Calculated properties

crystal & symmetry & theory & remark & E$_{mix}$ (ref. ZnAl$_2$O$_4$ and ZnIn$_2$O$_4$, both Fd$\bar{3}$m) [meV/atom] \\
\hline
orthorhombic ZnAlInO$_4$ & Imma & AM05 & doubtful: it includes the strain energy of another functional's geometry & 61.63 \\